Simulation summary

According to HSE06, an O vacancy holding one H in amorphous In-Ga oxide (In:Ga = 2:1) (18 sampled sites that can trap electrons, Fermi level at the conduction band minimum) (remark: a learned potential made the glass; not checked against measurements) has a fraction of sites where charge state +1 has the lowest formation energy of 100 %.
According to HSE06 (relaxed in HSE06), an O vacancy holding one H in amorphous Ga-Sn-Zn oxide (Ga:Sn:Zn = 1:2:4) (6 sampled sites that can trap electrons, Fermi level at the conduction band minimum) (remark: a learned potential made the glass; not checked against measurements) has a fraction of sites where charge state +1 has the lowest formation energy of 100 %.
At the HISS level, an O vacancy holding one H in amorphous In-Ga-Sn oxide (In:Ga:Sn = 1:1:1) (6 sampled sites that can trap electrons, Fermi level at the conduction band minimum) (remark: a learned potential made the glass; not checked against measurements) shows a fraction of sites where charge state +1 has the lowest formation energy of 83 % and a fraction of sites where charge state -1 has the lowest formation energy of 17 %.
According to HISS, interstitial hydrogen in amorphous indium scandium oxide (In:Sc = 5:1) (12 sampled sites that can trap electrons, Fermi level at the conduction band minimum) (remark: a learned potential made the glass; not checked against measurements) has a fraction of sites where charge state +1 has the lowest formation energy of 100 %.
At the DD-PBE0 level, an O vacancy holding one H in amorphous In-W oxide (In:W = 5:1) (12 sampled sites that can trap electrons, Fermi level at the conduction band minimum) (remark: a learned potential made the glass; not checked against measurements; single trapped electrons weren't searched, and may be lower in hybrids) shows a fraction of sites where charge state +1 has the lowest formation energy of 58 % and a fraction of sites where charge state -1 has the lowest formation energy of 42 %.
According to HSE06 (relaxed in HSE06), interstitial hydrogen in amorphous indium tin oxide (In:Sn = 9:1) (16 sampled sites that can trap electrons, Fermi level at the conduction band minimum) (remark: a learned potential made the glass; not checked against measurements) has a fraction of sites where charge state +1 has the lowest formation energy of 100 %.